Calculated properties

* V4N (space group Pm-3m): MACE-MPA-0 (machine-learned potential) min. optical phonon freq. at Γ (imag. as negative) 129.5 cm⁻¹
* Cu2ZnSiSSe3 (space group P1, #1): PET-MAD-S 1.6 (machine-learned potential) min. optical phonon freq. at Γ (imag. as negative) 56.72 cm⁻¹
* TaNiSi2 (space group Cmcm, #63): PBEsol (remark: doubtful: it relaxed to a cell whose proportions differ from the given one's by over 8%) min. optical phonon freq. at Γ (imag. as negative) 98.41 cm⁻¹
* CO2 (space group P42/mnm, #136), under 4 GPa pressure: PET-MAD-S 1.6+D3(BJ) (machine-learned potential) min. optical phonon freq. at Γ (imag. as negative) 142.9 cm⁻¹